DFT results

Ta₃WS₆ [R3], +2.4% [112̄0] uniaxial strain by r2SCAN → density of states within about 0.2 eV of the Fermi energy 0.485 states/eV per atom, E(ε) − E(0) -2.268 meV atom⁻¹, longitudinal stress in uniaxial tension (+) or compression (−) -0.706 GPa
Mn₂RuInN [P4/mmm] by SCAN (remark: doubtful) → volume per atom 13.3 Å³/atom
LiAgAlGaS₄ [I4̄] by HSE06 → bulk modulus B 56 GPa
Nb2Co2In [P4/mbm], -1.5% uniaxial strain along [100] by GAM → density of states within about 0.2 eV of the Fermi energy 0.768 states/eV per atom, E(ε) − E(0) 2.416 meV atom⁻¹, longitudinal stress in uniaxial tension (+) or compression (−) -3.118 GPa
body-centered tetragonal NbO₂ [I4₁/a], (001) plane strained biaxially by +1% by r2SCAN → calculated direct band gap 0.792 eV
HgZn₄S₂Se₃ [R3m] by vdW-DF-cx (remark: doubtful: it includes the strain energy of another functional's geometry) → heat of formation -0.58 eV per atom
Zn₆STe₅ [P3m1] by rSCAN → optical absorption threshold at 10 per micron 3.061 eV, reflectance at 589 nm 25.46 %, index of refraction n for 589 nm light 3.035, extinction coefficient at 589 nm 0.076, index of refraction n for 193 nm light 1.677, extinction coefficient at 193 nm 2.502
alpha-Y by r2SCAN → crystallographic density D_x 4.418 g/cm^3, average nearest-neighbor distance ⟨d_NN⟩ 3.552 Å, length of lattice vector a 3.683 Å, cell parameter along the c axis 5.690 Å, ⟨d_NN⟩ (Y site, 4-fold coordination) 3.552 Å [measured: density = 4.47 g/cm³ (hcp, 293 K), a = 3.65, c = 5.741 Å (hcp, 298 K)]
C₁₂H₁₆Cl₂AuN₄O₂ [P1̄], at 2 gigapascals by rVV10 (remark: doubtful: the average over energy may be far from the value at the Fermi level itself, and can even change the other way) → density of states within about 0.4 eV of the Fermi energy 0.073 states/eV per atom
ordered TiIn₀.₈Ga₀.₂ [P4/mmm] by PET-OMat-S (machine-learned potential) → heat of formation -0.22 eV per atom
Na2LiSbTe4 [I-4] by SevenNet-l3i5 (machine-learned potential) → min. optical phonon freq. at Γ (imag. as negative) -30.01 cm^-1
RuPt₄NiSi₄ [Amm2] by PBEsol (remark: without LO-TO splitting) → top zone-centre optical mode 407 cm^-1
RuAlC [P2₁/m] by r2SCAN → density of states within about 0.4 eV of the Fermi energy 0.325 states/eV per atom
Co₂Pt₃Pd₂ [C2/m], spins antiparallel between neighbouring (010) planes by r2SCAN (remark: doubtful: the cell isn't fully relaxed) → magnetic moment per atom 0.00 Bohr magnetons per atom
C4H10Se [P1], +1% biaxial strain in the (010) plane by HSE06+D3 → calculated electronic band gap 4.81 eV
Ba2ZnO3 [Immm], +2% uniaxial strain along [100] by HSE06 → calculated direct band gap 2.107 eV, reciprocal of the direction-averaged inverse hole effective mass 1.500 m_e, E(ε) − E(0) 1.960 meV atom⁻¹, longitudinal stress in uniaxial tension (+) or compression (−) 1.906 GPa
Pb₆CdS₇ [I4/mmm], +1% biaxial strain parallel to (001), zero out-of-plane strain by HSE06 → calculated electronic band gap 1.30 eV
ordered GeS₀.₅Se₁.₅ [P1̄] by rev-vdW-DF2 → calculated electronic band gap 0.00 eV
GeH₄ [P2₁2₁2₁] by rev-vdW-DF2 (remark: doubtful: two programs disagree under rev-vdW-DF2) → volume per atom 13.7 Å³/atom
Co₂Pd₂Fe [I4mm] by PBEsol → crystallographic density D_x 10.37 g/cm^3, average nearest-neighbor distance ⟨d_NN⟩ 2.501 Å, length of lattice vector a 2.637 Å, cell parameter along the c axis 17.79 Å, ⟨d_NN⟩ (Fe site, 12-fold coordination) 2.580 Å
Fe6PtNi [Fm-3m], +0.75% biaxial strain in the (110) plane by PBEsol+DMFT → calculated electronic band gap 0.00 eV
ordered LuSe₀.₈S₀.₂ [I4/mmm] by PET-MAD-S 1.6 (machine-learned potential) → volume per atom 21.6 Å³/atom
Y₇Ni₂TeSe [Imm2], +0.5% [001] uniaxial strain by HSE06 (remark: doubtful: the average over energy may be far from the value at the Fermi level itself, and can even change the other way) → density of states within about 0.4 eV of the Fermi energy 0.640 states/eV per atom
ThSeF₂ [Pmmn], using the ThSF₂ cell parameters by PBEsol → calculated direct band gap 2.176 eV
V4PbSiN2 [P2/m] by PBEsol → heat of formation -0.64 eV per atom
YHfNO₂ [I2₁2₁2₁] by r2SCAN → reciprocal of the direction-averaged inverse hole effective mass 1.027 m_e
La₆As₂SbBi₃ [C2/m], +2% biaxial strain parallel to (010), zero out-of-plane strain by PBEsol → density of states within about 0.4 eV of the Fermi energy 0.240 states/eV per atom, E(ε) − E(0) 10.51 meV atom⁻¹, ⟨σ_∥⟩ (tension positive) 2.508 GPa
MgSc₂SiSe₆ [R3̄] by mBJ → reciprocal of the direction-averaged inverse hole effective mass 0.335 m_e
Zr₃S [P6₃22] by r2SCAN → bulk modulus B 116 GPa
W₇Co₆ [R3̄m] by r2SCAN → calculated electronic band gap 0.00 eV
Sc3NiGa3Ge2 [P-62m] by LDA → calculated electronic band gap 0.00 eV
Au₈Zn₂Sn [C2/m] by MACE-MPA-0 (machine-learned potential) (remark: without LO-TO splitting) → top zone-centre optical mode 150 cm^-1